DFT results

At the HLE16 level, rhombohedral CdSiF6 [#148] shows a CBM effective mass of 0.80 m₀.

At the r2SCAN meta-GGA level, monoclinic Rb4AuICl2 [#10] (remark: doubtful) shows a CBM effective mass of 0.73 m₀.

At the r2SCAN meta-GGA level, rhombohedral Al2CO (aluminium monoxycarbide) [#166] shows a CBM effective mass of 0.31 m₀.

At the GGA-PBEsol level, tetragonal K2MgSnS4 [#121] shows a CBM effective mass of 0.37 m₀.

According to GGA-PBEsol, orthorhombic ZnThN2 [#59] has a CBM effective mass of 0.24 m₀.

According to r2SCAN meta-GGA, monoclinic MgSbSe2Br [#12] has a CBM effective mass of 0.34 m₀.

At the GGA-PBEsol level, CaTl2GeSe4 [I-42m] shows a CBM effective mass of 0.44 m₀.

According to MVS, cubic LaPdSb [#216] has a CBM effective mass of 0.54 m₀.

According to TASK, trigonal RbSnAs [#156] has a CBM effective mass of 0.15 m₀.

At the GGA-PBEsol level, cubic Fr2AgGaF6 [#225] shows a CBM effective mass of 0.38 m₀.

According to GGA-PBEsol, rhombohedral Na2LaO6I [#148] has a CBM effective mass of 0.77 m₀.

At the r²SCAN+D4 level, Ga3AlPSb3 [Cm] shows a CBM effective mass of 0.19 m₀.